Compound; Space group; System; Method; Remark; Surface energy γ [J m⁻²]
hexagonal Ba3SiSe5; No. 186; (10-11) slab; DFT (r2SCAN); may be polar; 0.48
orthorhombic copper(III) oxide; No. 43; (001) slab; DFT (r2SCAN); may be polar; 0.92
rhombohedral ordered CdCr2Te0.5S3.5; No. 160; (01-12) slab; DFT (r2SCAN); may be polar; 0.76
orthorhombic Ti2NiB3; No. 47; (109) slab, spin-unpolarized; DFT (r2SCAN); -; 3.00